Computed values

formula; space group; theory; result
tetragonal CaRhN; P4/mmm; hybrid DFT (HSE06); calculated band gap 0.0 eV
rhombohedral SrCu4P2; R-3m; DFT (r2SCAN); "nearest neighbours (Cu–P) 2.33 Å; nearest neighbours (Sr–P) 3.11 Å"
orthorhombic CsZnScS3; Cmcm; r2SCAN+rVV10; "electron mass (along a) 0.70 m_e; electron mass (along c) 0.80 m_e; electron mass (along b) 43 m_e"
tetragonal LaFe2GeSi; I4mm; DFT (r2SCAN); "plasma frequency 3.55 eV; rms Fermi velocity 4.53 ×10⁵ m/s; resistivity times mean free path 21.6 ×10⁻¹⁶ Ω m²; lowest plasma frequency 3.36 eV; highest plasma frequency 3.89 eV; resistivity times mean free path along best axis 20.3 ×10⁻¹⁶ Ω m²"